Simulation summary

| compound | symmetry | case | theory | remark | result |
|---|---|---|---|---|---|
| coincidence interface of C54 TiSi2(001) with Ta-terminated WC-type TaN(0001) | - | 7:19 commensurate surface cells, twist angle 4.2°, in-plane strains of -1.2% and -1.8% in TaN, axes chosen so that a < b < c | r2SCAN+rVV10 | not checked against measurements; an idealized interface | work of cleaving inside the TiSi2, leaving its interfacial layer attached 3.37 J/m² |
| the gas-phase dissociative ionization e⁻ + CH2=CMeCOOMe → CH3C(CH2)CO2 + CH3⁺ + 2 e⁻ | - | parent molecule: methyl methacrylate | B2GP-PLYP-D3(BJ)//ωB97X-D3(BJ) | this method's mean absolute error is over its lab check's limit | thermochemical threshold energy at 0 K 13.38 eV |
| amorphous In-Ga-Zn-O (In:Ga:Zn = 5:1:6) | - | In atom (bonded to 6 O at 2.14 to 2.26 Å), quenched structure 4, no defects | r2SCAN with semicore states | such values missed their lab check, which had only other elements; a learned potential made the glass | quadrupole coupling C_Q of ¹¹⁵In 154 MHz |
| gas-phase ion-pair formation e⁻ + Hf(NH2)(NMe2)2 → Hf(NMe2)2⁺ + NH2⁻ + e⁻ | - | - | ωB97M-V//ωB97X-D3(BJ) | not checked against measurements | thermochemical threshold energy at 0 K 9.41 eV |
| surface-bound AlBrCl2 on aluminum-terminated Al3Ti(110) | - | - | RPBE//rev-vdW-DF2 | the same calculation in rev-vdW-DF2 missed its lab check on binding energies | harmonic free energy of adsorption at 10 Pa (200 °C) 0.08 eV; harmonic free energy of adsorption at 10 Pa (300 °C) 0.35 eV; harmonic free energy of adsorption at 10 Pa (400 °C) 0.60 eV |
| diamond-cubic Ge | Fd-3m | Mo_{i} defect | r2SCAN with HSE06 band edges | a lower state may be missing; this method missed its lab check | highest stable charge 1 e; lowest stable charge 0.00 e |
| ZnInGaO4 | R3m | F on O's site, ordered model, (1 Ga + 3 Zn)-coordinated O site, charge +1, no free-carrier scattering, 1e20 defects/cm³, 300 K, relaxation-time approximation | PBEsol (partly with r2SCAN force constants) + T-matrix and Boltzmann transport | the same calculation in r2SCAN missed its lab check on dopants that give free carriers; the defect's scattering is probably a little low; the real, disordered material conducts heat much less well | phonon frequency (below which 50% of the heat is carried) 1.4 THz; phonon mean free path (below which 50% of the heat is carried) 220 nm |
| clean Ru(0001) | - | C atom (bonded to O and Ru, and to 3 Ru of the surface; one of 3 alike) of intact adsorbed tricarbonyl(2,3-dimethylbutadiene)ruthenium, coverage = 0.99/nm2 | RPBE ΔSCF on r2SCAN+rVV10 geometries | its lab check passed, but had no case like this; at best metastable, as a reacted form is lower | core-level C 1s binding energy (from the Fermi level, calibrated to one measured line) 285.35 eV |
| decomposition of surface-bound CH3CH2C(O)CHCCHC to surface-bound CH3CH2C(O)CHCCC and hydrogen adatom on Ir(211) | - | - | rev-vdW-DF2 | not checked against measurements | reaction energy (each species adsorbed separately) 0.17 eV |
| amorphous SiO2 with 4.1 OH per nm² | - | reaction O-H* + MoO2Br2 → O-MoO2Br* + HBr at a full inhibitor layer of bis(dimethylamino)dimethylsilane (bound by SiMe2(NMe2)2 + H* → SiC4H12N* + C2H7N; 2.1 per nm²), 1.45 nm² cell | r2SCAN+rVV10 | an unconfirmed saddle; one patch of a glass that a learned potential made; the slab has a lower form | Bader charge of the reacting O atom at the transition state -1.45 e; Bader charge of the reacting H atom at the transition state 0.36 e; Bader charge of the reacting Mo atom at the transition state 2.52 e; Bader charge of the reacting Br atom at the transition state -0.41 e |
| Al6/Ta(110) | - | lowest total energy among the structures sampled, no cluster-surface reaction | RPBE | the same calculation in r2SCAN+rVV10 missed its lab check | binding energy per atom against isolated adatoms (positive if bound) 0.34 eV; energy to detach one atom as an isolated adatom 0.43 eV; energy per atom relative to the bulk metal -0.48 eV; binding energy per atom against free atoms (positive if bound) 3.64 eV; energy to split into adsorbed clusters of 4 and 2 atoms 0.52 eV; energy to split into adsorbed clusters of 3 and 3 atoms 0.67 eV |
| a-In-Ga-O (cation ratio In:Ga = 1:1) | - | In atom (bonded to 5 O; 2.97 Å from the defect) at interstitial H (charge -1; as H on metal; nearest metals In at 1.8 Å, Ga at 2.3 Å, Ga at 2.9 Å, In at 3.0 Å and Ga at 3.2 Å) | DFT-r2SCAN | not checked against measurements; a learned potential made the glass; usually not the lowest form at this charge; without the cell's charged background, about 0.2 eV higher per unit of positive charge; with the core hole its sign may differ | initial-state In 1s binding-energy shift (relative to its element's mean in the defect-free film) -0.04 eV; initial-state In 1s binding-energy shift (relative to the same atom without the defect) -0.12 eV |
| NiSi | Pnma | migration of the sulfur interstitial, S on the Ni site with that atom kicked out in the ground state, along the fastest diffusion direction, [010], at 1 bar S2, assuming a dilute solution and no compound formation | RPBE + harmonic transition-state theory on rescaled r2SCAN geometries and vibrations | not checked against measurements; the small cell strains the saddle, raising its energy; the barrier within one plane is at rougher settings; one saddle of the network is mostly a move of host atoms, with an assumed prefactor; an unconverged hop may be higher; a lower path may have been missed | log10 of the permeability in atoms/(m s) (100 °C) -39.0; log10 of the permeability in atoms/(m s) (400 °C) -14.2; log10 of the permeability in atoms/(m s) (800 °C) -2.6 |
| diamond cubic Si | - | Va_{Si}–Ga_{Si}, charge 0, spin 1/2, about Cs symmetry, nucleus: Si with 4 Si at 2.36 Å, 5.91 Å from the atom with the most spin, mean of 2 alike | DFT-HSE06 | the isotropic part lacks core polarization | principal ²⁹Si hyperfine value (smallest in size) -8.93 MHz; principal ²⁹Si hyperfine value (middle in size) -9.32 MHz; principal ²⁹Si hyperfine value (largest in size) -15.0 MHz |
| clean Pt(111) | - | tricarbonyl(trimethylenemethane)ruthenium adsorbed on a full inhibitor layer of bis(dimethylamino)dimethylsilane (bound by SiMe2(NMe2)2 → SiC6H17N2* + ½ H2; 1.2 per nm²), less one molecule per cell,, 1.67 nm² periodic slab model | r2SCAN+rVV10 | - | shortest distance from the molecule's Ru to the surface's Pt 2.57 Å; shortest distance from the molecule's C to the surface's Pt 2.01 Å; height of the precursor's Ru above the undisturbed layer's top heavy atom -2.8 Å; net Bader charge of the adsorbed molecule -0.09 e |
| adlayer of iPr-dad on Al/Ni-terminated NiAl(110) | - | 1.64 nm² cell, iPr-dad: 1,4-diisopropyl-1,4-diazabutadiene | r2SCAN+rVV10//rev-vdW-DF2 | not checked against measurements | mean adsorption energy per adsorbate (negative if bound) (0.6 per nm²) -2.43 eV; mean adsorption energy per adsorbate (negative if bound) (1.2 per nm²) -2.39 eV; mean adsorption energy per adsorbate (negative if bound) (1.8 per nm²) -2.26 eV; mean adsorption energy per adsorbate (negative if bound) (2.4 per nm²) -1.63 eV |
| Rh | Fm-3m | He_{i} defect, competing low-energy geometry, He–Rh coordination number 4, d(He–nearest ideal Rh site) = 1.65 Å | r2SCAN+rVV10 on rescaled r2SCAN geometries | not checked against measurements | relative energy (above r2SCAN's most stable site, which has He next to 6 Rh; without zero-point energy) 0.17 eV |
| gaseous GeHI3 | - | name: triiodogermane | PBE0-D3(BJ)//ωB97X-D3(BJ) | not checked against measurements; probably a little low, as the bonds to iodine come out too short | vertical electron affinity 1.17 eV; anion vertical detachment energy 2.87 eV |
| gas-phase dissociation AlMe2(iBu) → AlMe2 + iBu | - | - | B2GP-PLYP-D3(BJ)//ωB97X-D3(BJ) | not checked against measurements | bond dissociation energy at 0 K 3.30 eV |
| amorphous In-Ga-Zn-O (In:Ga:Zn = 2:3:1) | - | O atom (neighbours Ga at 1.87 Å (which has 4 O), In at 2.10 Å (4 O), In at 2.25 Å (6 O); 3.1 Å from the defect) at an O vacancy holding one H (charge 0; as H on metal; the missing O was bonded to 2 In, 1 Ga and 1 Zn; nearest metals In at 1.9 Å, In at 2.0 Å, In at 2.6 Å, In at 2.8 Å and Ga at 3.4 Å) | DFT-r2SCAN | not checked against measurements; a learned potential made the glass; this form is never the stable one in HSE06 | isotropic ¹⁷O hyperfine coupling -74.0 MHz; principal ¹⁷O hyperfine value (smallest in size) -58.0 MHz; principal ¹⁷O hyperfine value (middle in size) -58.0 MHz; principal ¹⁷O hyperfine value (largest in size) -107 MHz |
| Si3N4 | P63/m | β-Si3N4 prototype, balanced biaxial tensile strain in (0001), Poisson relaxation allowed along the normal | DFT-r2SCAN | - | strain energy (at 12% biaxial strain) 450.6 meV/atom; strain energy (at 12.8% biaxial strain) 504.6 meV/atom; strain energy (at 14% biaxial strain) 580.0 meV/atom; strain energy (at 16% biaxial strain) 698.9 meV/atom |
| (11-25)[1-100] symmetric tilt grain boundary in hcp Re | - | - | DFT-PBEsol | not checked against measurements | work of separation 5.67 J/m² |
| pre-reaction complex of the gas-phase reaction HF + Si(OCH3)(OSiH3)3 → Si(OH)(OSiH3)3 + CH3F | - | singlet; second reactant: a molecular model of a methoxy group; surface modeled: silica | ωB97X-D3(BJ) | - | entropy at 298 K and 1 bar relative to the separated reactants -127.9 J/(mol K); total Hirshfeld charge on the first reactant's atoms -0.10 e |
| polar orthorhombic (Pca21) Hf0.5Zr0.5O2 with Bi on 12.5% of the cation sites and compensating vacancies on 3.12% of the O sites | - | stress-free, one Hf14Zr14Bi4O62 SQS, most favourable unconstrained ferroelectric reversal path identified in a cell of 32 f.u. | DFT (LDA) | not checked against measurements | switching barrier 20.7 meV per formula unit |
| the reaction Mo(CO)(NO)* → Mo(NO)* + CO* on Mo(110) | - | - | optB88-vdW//rev-vdW-DF2 | this method puts whole depositions too far uphill; a ligand is bound by another atom than usual | reaction energy (each species adsorbed separately) 0.60 eV |
| NaCl-type MgO | - | commensurate (001) film on NbN, space group I4/mmm, indexed on the pseudocubic cell with a ≤ b | PBEsol on r2SCAN+rVV10 geometries | not checked against measurements | mean Born effective charge of Mg along a 2.01 e; mean Born effective charge of Mg along b 2.01 e; mean Born effective charge of Mg along c 1.94 e; mean Born effective charge of O along a -2.01 e; mean Born effective charge of O along b -2.01 e; mean Born effective charge of O along c -1.94 e |
| surface reaction Al(C2H5)3Cl* → Al(C2H5)3* + Cl* on the Al-terminated γ-TiAl(110) surface | - | - | RPBE//rev-vdW-DF2 | only an estimate, as no saddle converged | activation barrier from the adsorbed reactant 0.66 eV |
| V_Os on OsAl(100) (CsCl prototype, Al termination) | - | bulk-truncated surface, most stable termination | RPBE | the same calculation in r2SCAN missed its lab check on pure metals' adatoms; uses lower magnetic states in which it wasn't relaxed | migration barrier 2.36 eV; activation energy of diffusion, formation plus migration (stoichiometric crystal at 300 °C) 3.22 eV |
| wurtzite GaN | - | Va_{Ga}–O_{N}, charge 0, spin 1, about Cs symmetry, nucleus: Ga with 4 N at 1.87 to 1.99 Å, 3.3 Å from the atom with the most spin, mean of 2 alike | r2SCAN on HSE06 geometries | the ground state is unsure | quadrupole coupling eQVzz/h of ⁶⁹Ga -22.5 MHz; net spin on the atom (in its Voronoi cell) -0.002 electrons |
| unsupported (011) nanosheet comprising 3 cationic layers of m-HfO2 (P21/c) | - | zero adsorbate coverage | HSE06 on r2SCAN+rVV10 geometries | not checked against measurements | surface energy (mean of both faces) 1.70 J/m2; energy relative to the bulk monoclinic (P21/c) phase 1319.3 meV per cation; magnitude of the difference between its faces' vacuum levels 0.70 eV |
| gaseous TiH(OEt)3 | - | - | PBE0-D3(BJ) | - | Ti-H distance (centre to ligand) 1.703 Å; Ti-O distance (centre to ligand) 1.773 Å; intrinsic atomic orbital charge on the central Ti 1.33 e; Bader charge on the central Ti 2.19 e |
| amorphous In-Ga-Zn oxide (In:Ga:Zn = 1:1:4) | - | Zn atom (neighbours O at 1.97, 2.04 and 2.06 Å; nearest metal Zn at 2.74 Å; 1.7 Å from the defect) with the most spin in its sphere at an O vacancy (charge +1; the missing O was bonded to 1 In and 3 Zn; nearest metals Zn at 1.7 Å, Zn at 1.7 Å, Zn at 1.9 Å, In at 2.4 Å and Ga at 3.6 Å) | LAK on r2SCAN geometries | a learned potential made the glass; this form is never the stable one in HSE06 | net s spin on the atom (in its PAW sphere) 0.066 electrons; net p spin on the atom (in its PAW sphere) 0.046 electrons; net d spin on the atom (in its PAW sphere) -0.003 electrons |